With r2SCAN+rVV10, we obtain for the etch step H(g) → H (on the site's neighbour Si), with none of the surface's bonds parted (the first reaction of H• near the Si-Si back bond of (*Si)2SiH2; once the site has reacted with 1 H2) on hydrogen-passivated Si₀.₅Ge₀.₅(100)-2×1 surface with a single H bonded to every dimer atom (near the site: one Si that starts bonded to Si at 2.35, Si at 2.36, Si at 2.39 and Ge at 2.41 Å, 1.22 nm² cell) (remark: one random arrangement of the alloy) a zero-point correction to the reaction energy (from the separated reactants to the product) of 0.15 eV.
Calculations on the reaction N-AlEt2* + NH2 → N-AlEt(NH2)* + Et (ligand's substitution by a radical; following N-H* + AlEt3 → N-AlEt2* + C2H6; the grafted Al is bonded to one N and one NH2 of the surface) on AlN(101̄0) fully covered by NH₂ on the top Al sites and H on the top N sites, one per site (surface cell area 0.93 nm²) with r2SCAN+rVV10 yield a zero-point correction to the reaction energy (from the separated reactants to the separated products) of 0.05 eV.
With r2SCAN+rVV10, we obtain for the reaction La-O + H2 → La-H + H-O of one molecule with one La-O bond in amorphous La2O3 (at one 2.86 Å bond picked as typical, with the attacked La bonded to 8 O, and the leaving O to 4 La at angles of 92°, 93° and 159° to the bond) (remark: a learned potential made the glass; other bonds change too; the molecule falls apart with no barrier) a zero-point correction to the reaction energy (from the free gas and the empty glass) of 0.20 eV.
With r2SCAN+rVV10, we obtain for the reaction Hf-O + HCl → Hf-Cl + H-O of one molecule with one Hf-O bond in amorphous Hf₂Si₂O₅N₂ network (single site selected for low TS energy: bond length 2.24 Å, attacked Hf bound to 3 O and 2 N, leaving O bound to 1 Si and 2 Hf at 110° and 112° to the breaking bond) (remark: a learned potential made the glass; other bonds change too; the molecule falls apart with no barrier; the attacked bond doesn't fully break; includes a lasting rearrangement of the glass) a zero-point correction to the reaction energy (from the free gas and the empty glass) of 0.17 eV.
With r2SCAN+rVV10, we obtain for the etch step (*Ge)GeCl3 + Cl(g) → *Ge• + GeCl4(g) (Cl• breaking the last Ge-Ge back bond; once the site has reacted with 2 HCl) on Ge(111), with one H on each top Ge atom (1.25 nm² cell) (remark: its electronic state is in doubt; without the halogen atom's spin-orbit coupling) a zero-point correction to the reaction energy (from the separated reactants to the separated products) of 0.01 eV.
With r2SCAN+rVV10, we obtain for the etch step SF4(g) → F (on 2 Zn) + SF3 (on 1 O) (SF4 breaking its S-F bond) on bare wurtzite ZnO(10-10) (1.34 nm² cell) a zero-point correction to the reaction energy (from the separated reactants to the product) of 0.00 eV.
With r2SCAN+rVV10, we obtain for the reaction SiHMe3 → SiMe3* + H* (dissociative adsorption) on bare Ta(110) (1.23 nm² cell) a zero-point correction to the reaction energy (from the separated reactants to the product) of -0.04 eV.
With r2SCAN+rVV10, we obtain for the etch step *GaF2 + HF(g) → *GaF2-F + H (on 1 N) (HF splitting its H-F bond) on GaN(0001), with three F for every four top Ga atoms (1.05 nm² cell) (remark: other bonds change too; the polar slab has an unscreened field; the product isn't quite the equation's) a zero-point correction to the reaction energy (from the separated reactants to the product) of 0.13 eV.
Calculations on the reaction AlMe3 → AlMe2* + Me* (dissociative adsorption) on bare β-Si3N4(0001) (1.50 nm² surface cell) with r2SCAN+rVV10 (remark: other bonds change too) yield a zero-point correction to the reaction energy (from the separated reactants to the product) of 0.19 eV.
Calculations on the etch step (*AsCl)(*Cl)GaCl2 → the surface without it + GaCl3(g) (GaCl3 leaving; once the site has reacted with 3 Cl2) on bare (110)-oriented GaAs substrate (1.35 nm² supercell) with r2SCAN+rVV10 yield a zero-point correction to the reaction energy (to the separated products) of -0.03 eV.
Calculations on the etch step *WBr4 + *Br → WBr5(g) (the W is an adatom, and takes Br from the terrace) on W(110) with 0.9 Br per nm² on its terrace (1.13 nm² cell) with r2SCAN+rVV10 (remark: the open-shell product is less sure) yield a zero-point correction to the reaction energy (to the separated products) of -0.02 eV.
Calculations on the etch step HBr(g) → Br (on 3 Ni) + H (on 3 Ni) (HBr breaking its H-Br bond) on clean Ni(111) (surface unit cell of 0.83 nm²) with r2SCAN+rVV10 yield a zero-point correction to the reaction energy (from the separated reactants to the product) of 0.04 eV.